{"compound": "Cs2BaSrAsSb", "space_group": "Pmm2", "method": "r2SCAN+rVV10", "energy of mixing from Cs2Sr2AsSb and Cs2Ba2AsSb in the P4mm structure [meV/atom]": 10.68}